Calculated properties

When the reaction H(surface) + HCl(g) → Cl(surface) + H2(g) on H-terminated Si(110) (one H per top Si atom) with 4.8 H per nm² replaced by Cl (surface area of 1.25 nm² per cell) is calculated with HSE06//r2SCAN+rVV10 (remark: r2SCAN+rVV10 missed its lab check on metals), the mean reaction energy (from zero up to this coverage) is -0.57 eV and the mean reaction energy (from 2.4 per nm² up to this coverage) is -0.53 eV.
We ran rev-vdW-DF2//r2SCAN+rVV10 on the reaction 1/2 S2(g) → S(surface) on S/Al(111) with 10.9 S atoms nm⁻² adsorbed on the originally clean surface (surface area of 0.83 nm² per cell) (remark: r2SCAN+rVV10 missed its lab check; a rebuilt layer, which a real surface needn't reach) and found that its mean reaction energy (from zero up to this coverage) is -2.55 eV and its mean reaction energy (from 7.3 per nm² up to this coverage) is -2.65 eV.